amorphous form of InGaZnO4, In atom (neighbours O at 2.11, 2.14, 2.17, 2.20 and 2.26 Å; nearest metal In at 3.22 Å; 4.85 Å from the defect) at an O vacancy (charge +1; the missing O was bonded to 2 In, 1 Ga and 1 Zn; nearest metals Ga at 1.7 Å, In at 2.4 Å, Zn at 2.6 Å, In at 2.8 Å and Zn at 3.2 Å) by r2SCAN meta-GGA (remark: a learned potential made the glass; this form is never the stable one in HSE06) → s-orbital spin population in the atom's PAW sphere 0.004 electrons, atomic p spin population (PAW sphere) 0.001 electrons, atomic d spin population ρ_d within the PAW radius 0.000 electrons